Computed values

[HSE06 hybrid DFT] Ba3SrAg4S6 (Cm), on the lattice of Ba3SrAg4Se6: ⟨dNN⟩ = 2.816 Å, mean first-shell distance at the S site = 2.885 Å